Computed values

crystal & functional & remark & result \\
\hline
the reaction Mo(CO)(NO)* → Mo(NO)* + CO* on Mo(111) & rev-vdW-DF2 & this method missed its lab check & activation barrier from the adsorbed reactant 0.57 eV \\
surface reaction CF$_3$C(O)$_2$CHC(CF$_3$)O_ads → CHC(CF$_3$)O_ads + CF$_3$C(O)O_ads over Cu(111) & optB88-vdW//rev-vdW-DF2 & the same calculation in rev-vdW-DF2 missed its lab check & activation barrier from the adsorbed reactant 0.75 eV \\
dissociation of adsorbed AlClI$_2$ into adsorbed AlClI and I on the Al/Sc-terminated Al$_3$Sc(111) surface & rev-vdW-DF2 & this method missed its lab check & activation barrier from the adsorbed reactant 0.07 eV; energy of the transition state relative to the gas-phase reactant -2.25 eV \\
the reaction cyclo[CH(SiI2)CHCHCHCH]* → (Cp)* + SiI2* on Si-terminated CoSi2(111) & optB88-vdW//rev-vdW-DF2 & the same calculation in rev-vdW-DF2 missed its lab check & activation barrier from the adsorbed reactant 0.52 eV \\
CH$_3$(ads) → CH$_2$(ads) + H(ads) on Si-terminated TaSi$_2$(10$\bar{1}$2) & RPBE//rev-vdW-DF2 & - & activation barrier from the adsorbed reactant 0.81 eV \\
CHC* dissociation to CH* + C* on δ-Ni$_2$Si(100) (Ni termination, b < a < c setting) & rev-vdW-DF2 & this method missed its lab check & activation barrier from the adsorbed reactant 1.84 eV \\
Ta(NH$_2$)F$_4$* decomposition to TaF$_4$* and NH$_2$* over the N-terminated (10$\bar{1}$1) facet of epsilon-TaN & r2SCAN+rVV10//rev-vdW-DF2 & the same calculation in rev-vdW-DF2 missed its lab check; an earlier saddle may be higher & activation barrier from the adsorbed reactant 0.67 eV \\
the reaction CH2CCCCH2* → CH2CC* + CH2C* on Ru/Si-terminated CsCl-type RuSi(110) & rev-vdW-DF2 & this method missed its lab check & activation barrier from the adsorbed reactant 0.80 eV; energy of the transition state relative to the gas-phase reactant -1.70 eV \\